Computed values

GGA-PBEsol gives Mg$_2$PdIn [P4/mmm, No. 123] (remark: doubtful: the cell and its end members may not have kept one structure) a ΔE$_{mix}$ vs. Pm-3m Pd$_3$In and Pm-3m Mg$_3$In of -168.0 meV per atom.